At the PBEsol level, Ca4In2Ga2PN3 (No. 107) shows a formation energy of -0.66 eV per atom. At the r2SCAN+SOC level, Sn_{Mg} in Ca4MgIn3 (No. 166) (1 out of 4) shows a density of states within about 0.4 eV of the Fermi level of 0.451 states/eV per atom. According to PBEsol+DMFT, Si_{Ge} in Sc3NiGa3Ge2 (No. 157) (1 out of 6) has a largest lasting moment of a d shell in the paramagnet of 0.084 μB and a largest instantaneous moment of a d shell of 1.001 μB. At the r2SCAN level, neutral Ga_{Pt} in RhPt2Ga2 (No. 164) (45-atom supercell, referenced to the pure elements) shows a formation energy of 1.49 eV. According to PBEsol+DMFT, a vanadium dopant on a Pb site in altaite (lead telluride) (1 out of 16) has a largest lasting moment of a d shell in the paramagnet of 3.157 μB and a largest instantaneous moment of a d shell of 3.285 μB. According to r2SCAN, S_{N} (next to 3 Hf and 3 Nb) in HfTiNbN3 (No. 156) (1 out of 27) (remark: doubtful: the result may have an error that comes from the set-up or the analysis) has a density of states within about 0.4 eV of the Fermi level of 0.394 states/eV per atom. According to rVV10, a two-dimensional structure of CrPS3Te (No. 12) (number of layers: 1) has a cleavage energy of 0.34 J/m². At the HSE06 level, the Li3ClI2(1 0 0) surface (No. 44) (6.4 Å thin film) shows a mean distance to the nearest neighbour of 2.441 Å, a distance between the film's outermost nuclei of 4.640 Å and a shortest distance between two atoms of 2.265 Å.